Q: What does r2SCAN+rVV10 with HSE06 band edges give for cubic boron arsenide (110) with a hexagonal palladium monotelluride (10-10) overlayer (remark: this method failed a lab check: a barrier's change between two metals on one substrate)?
A: The electron barrier is 1.45 eV and the hole barrier is 0.308 eV.

Q: What does r2SCAN+rVV10 with HSE06 band edges give for Fm-3m Ag(110) on I41/amd CaCrO4(100) (remark: this method failed a lab check: a barrier's change between two metals on one substrate)?
A: The electron barrier is 0.272 eV and the hole barrier is 3.29 eV.